{"compound": "monoclinic ZrO₂", "space_group": "P2₁/c, No. 14", "system": "Si(Zr) center, charge -1, spin 1/2, about C1 symmetry, nucleus: Zr with 7 O at 2.04 to 2.28 Å, 3.46 Å from the atom with the most spin", "method": "r2SCAN on HSE06 geometries", "remark": "the isotropic part is numerically unsure by about 3 MHz; the isotropic part lacks core polarization; in a test radical the isotropic part was over 25% off the all-electron value", "isotropic ⁹¹Zr HFCC [MHz]": -7.22}